First-principles data

Crystal	Space group	System	Theory	Result
Ga2Si2O7	C2/m	In substituting for Ga, 1 in 8	WC	calculated largest energy gap near the Fermi level 3.429 eV; calculated HOMO-LUMO energy gap ΔE_HL 3.429 eV
tetragonal Ag2 Ge1 Mg1 Se4	I-4	substitutional lead impurity at the silver site (site 2 of 2), 1/8 substitution	r2SCAN meta-GGA	calculated largest energy gap near the Fermi level 0.689 eV; calculated HOMO-LUMO energy gap ΔE_HL 0.000 eV
rhombohedral Al4 As4 In1 P1	R3m	-	HSE06 hybrid DFT	calculated largest energy gap near the Fermi level 1.502 eV; calculated HOMO-LUMO energy gap ΔE_HL 1.502 eV
tetragonal Be1 Hg1 S2	P-4m2	substitutional aluminum impurity at the mercury site, 1/8 substitution	r2SCAN meta-GGA	calculated largest energy gap near the Fermi level 1.583 eV; calculated HOMO-LUMO energy gap ΔE_HL 0.000 eV
monoclinic Cu3 K1 Se2	C2/m	substitutional nickel impurity at the copper site (9-fold site), 1/18 substitution	r2SCAN+rVV10	calculated largest energy gap near the Fermi level 0.277 eV; calculated HOMO-LUMO energy gap ΔE_HL 0.277 eV
orthorhombic As1 B8 N3 P4	Pmm2	neutral vacant boron site (site 2 of 6), periodic cell with 64 atoms	HSE06 hybrid DFT	calculated largest energy gap near the Fermi level 0.853 eV; calculated HOMO-LUMO energy gap ΔE_HL 0.000 eV
monoclinic B6 P5 Sb1	Cm	-	GW (G0W0@HSE06)	calculated largest energy gap near the Fermi level 1.251 eV; calculated HOMO-LUMO energy gap ΔE_HL 1.251 eV
RaSb2O6	P-31m	Sn substituting for Sb, 1 in 12	DD-PBE0	calculated largest energy gap near the Fermi level 4.590 eV; calculated HOMO-LUMO energy gap ΔE_HL 0.000 eV; net spin magnetisation per cell 1 μB; largest atomic spin magnetic moment 0.152 μB